compound & case & theory & remark & thermochemical threshold energy at 0 K [eV] \\
\hline
the gas-phase ion-pair formation e⁻ + nacnac → CH3NC(CH3)CHC(CH3)NCH2⁺ + H⁻ + e⁻ & parent molecule: the neutral radical of the N,N'-dimethyl-2,4-pentanediiminato ligand & B2GP-PLYP-D3(BJ)//ωB97X-D3(BJ) & not checked against measurements; spin-contaminated & 8.89 \\
dissociative electron attachment to gas-phase RuH(CO)$_{2}$ yielding H⁻ and Ru(CO)$_{2}$ & - & CCSD(T)//ωB97X-D3(BJ) & not checked against measurements & 1.82 \\
gas-phase dissociative electron attachment e⁻ + SiCpF → SiF⁻ + Cp & - & PBE0-D3(BJ)//ωB97X-D3(BJ) & not checked against measurements & 2.36 \\
dissociative electron capture by Zn(O$_{2}$CH) to form Zn + O$_{2}$CH⁻ in the gas phase & - & CCSD(T)//ωB97X-D3(BJ) & not checked against measurements & -1.21 \\
GeH$_{2}$(CF$_{3}$)⁺ formation from gas-phase GeH$_{3}$(CF$_{3}$) (e⁻ + GeH$_{3}$(CF$_{3}$) → GeH$_{2}$(CF$_{3}$)⁺ + H + 2e⁻) & - & B2GP-PLYP-D3(BJ)//ωB97X-D3(BJ) & not checked against measurements & 11.93 \\
gas-phase dissociative ionization e⁻ + styrene → Ph⁺ + C2H3 + 2 e⁻ & - & ωB97M-V//ωB97X-D3(BJ) & - & 13.02 \\
gas-phase dissociative ionization e⁻ + SnH2(NHMe2) → SnH(NHMe2) + H⁺ + 2 e⁻ & - & CCSD(T)//ωB97X-D3(BJ) & not checked against measurements & 16.39 \\
the gas-phase dissociative ionization e⁻ + SiPh(OMe)3 → SiPh(OMe)2 + OCH3⁺ (rearranged) + 2 e⁻ & - & ωB97M-V//ωB97X-D3(BJ) & not checked against measurements & 12.47 \\
the gas-phase ion-pair formation e⁻ + TaClBr → TaCl⁺ + Br⁻ + e⁻ & - & PBE0-D3(BJ)//ωB97X-D3(BJ) & not checked against measurements; a ground state's spin is unsure & 8.62 \\
gas-phase DEA reaction e⁻ + SnF → Sn + F⁻ & - & B2GP-PLYP-D3(BJ)//ωB97X-D3(BJ) & not checked against measurements; an atom's spin-orbit lowering may be too small & 1.55 \\
gas-phase dissociative ionization e⁻ + BMe2(SMe) → BMe(SMe) + CH3⁺ + 2 e⁻ & - & r²SCAN-D4//ωB97X-D3(BJ) & not checked against measurements & 14.11 \\
AsF$_{2}$⁺ formation from gas-phase AsF$_{2}$Br (e⁻ + AsF$_{2}$Br → AsF$_{2}$⁺ + Br + 2e⁻) & - & CCSD(T)//ωB97X-D3(BJ) & not checked against measurements & 11.84 \\